Hf3TiN4 in Pm-3m, V substituting for Ti, 1 in 4 by GGA-PBE → spin polarisation in the vicinity of the Fermi level 2.18 %
RuCoAl in I4mm, (100) surface, film thickness 7.1 Å by GGA-PBEsol → spin polarisation in the vicinity of the Fermi level -20.59 %, maximum site-projected spin moment 1.417 Bohr magnetons
RhCo in P-6m2, (11-20) surface, 7.9 Å film by GGA-PBEsol → spin polarisation in the vicinity of the Fermi level -23.68 %, maximum site-projected spin moment 2.015 Bohr magnetons
Pt2Rh, (0001) film, about 14 Å thick ({111} on the underlying cubic axes), with Ni for the outermost Pt by GGA-PBE → spin polarisation in the vicinity of the Fermi level -24.57 %